Calculated properties

1. tetragonal Ag₄TiS₄(100) [I4̄2m, No. 121], 11.8 Å thin film: HSE03 electron affinity χ 4.55 eV
2. BiSc₃Se₂Te₄, two-dimensional crystal: PBEsol0 (remark: doubtful) electron affinity χ 4.71 eV
3. orthorhombic CsI₃ (cesium triiodide) [Pnma, No. 62], (010) face, 13.6 Å thin film: SCAN electron affinity χ 3.78 eV
4. GaSe (gallium(II) selenide), two-dimensional crystal: GGA-PBEsol electron affinity χ 3.78 eV
5. tetragonal Si₅C(100) [I4̄m2, No. 119], d_slab = 3.6 Å, hydrogen termination: GGA-PBEsol electron affinity χ 3.48 eV
6. monoclinic SnGeSSe [Pm, No. 6], two-dimensional crystal, 1L: rVV10 (remark: doubtful) electron affinity χ 3.24 eV
7. InGaS2, sheet: r²SCAN (remark: doubtful) electron affinity χ 4.44 eV
8. monoclinic HfZrS₄ [C2/m, No. 12], two-dimensional crystal, layer count 2: HSE electron affinity χ 5.06 eV
9. CuPt-ordered In₂PAs(112̄0), 6.3 Å thin film: HSE06@PBE electron affinity χ 4.29 eV
10. wurtzite aluminium phosphide(101̄0) [P6₃mc, No. 186], 16.8 Å thin film: AM05 electron affinity χ 3.83 eV
11. GaBAs2 [R3m], (11-20) surface, 7.4 Å film: LDA electron affinity χ 4.46 eV
12. m-gallium(II) telluride, two-dimensional crystal, 1L: PBE+D3(BJ) electron affinity χ 3.53 eV
13. trigonal GaAlN₂(112̄0) [P3m1, No. 156], 9.4 Å thin film: SCAN electron affinity χ 3.36 eV
14. coloradoite (mercuric telluride), (110) face, 13.8 Å thin film: GGA-PBEsol electron affinity χ 4.52 eV; vs observed: HgTe (F-43m): electron affinity 5.5 eV
15. monoclinic GaAl₂N₂As(100) [P2₁, No. 4], 15.5 Å thin film: HSE06@PBE electron affinity χ 3.51 eV
16. orthorhombic Ti₂N₂O(110) [Cmc2₁, No. 36], 20.8 Å thin film: HSE (remark: doubtful: the cells may differ in a second way, such as a distortion that only some of them made, so their differences needn't come from the stated change) electron affinity χ 2.44 eV
17. hexagonal TiO₂ (titania) [P6₂22, No. 180], (112̄0) face, 6.7 Å thin film: r2SCAN+D3(BJ)-ATM electron affinity χ 4.00 eV; vs observed: TiO2 (rutile, P42/mnm): electron affinity 4 eV
18. CdGeAs₂ (cadmium germanium arsenide), slab cut parallel to the (110) plane, film thickness ~8 Å, plane indexed on the ordered lattice: revPBE electron affinity χ 4.25 eV
19. tetragonal Pb₄TeSSe₂(100) [I4/mmm, No. 139], 12.3 Å thin film: r2SCAN+rVV10 electron affinity χ 3.47 eV
20. PbSnS₃, two-dimensional crystal: GGA-PBE (remark: doubtful) electron affinity χ 6.35 eV
21. AlB₂N₃, two-dimensional crystal: GGA-PBEsol electron affinity χ 1.63 eV
22. BaCdSbF [P4/nmm], (100) surface, 6.8 Å film: HSE06@PBE electron affinity χ 2.55 eV
23. orthorhombic InGa₂PSb₂(010) [Imm2, No. 44], 8.6 Å thin film: HSE electron affinity χ 3.99 eV
24. corundum-type indium(III) oxide(0001), 4.9 Å thin film: PBE+D3(BJ) electron affinity χ 4.34 eV; vs observed: In2O3 (Ia-3): electron affinity 4.3 eV